Computed values

Within Tersoff (force field), 15R-SiC (+1.5% shear strain between [11-20] and [1-100]) is found to have an energy difference ΔE with respect to the unstrained lattice of 1.514 meV atom⁻¹ and a shear stress τ of 3.206 GPa.

Within MACE-MPA-0 (machine-learned potential), MgZnGeSiAs4 (I-4) (+1.2% uniaxial strain along [110]) is found to have an energy difference ΔE with respect to the unstrained lattice of 0.682 meV atom⁻¹ and a uniaxial stress (tension positive) of 0.765 GPa.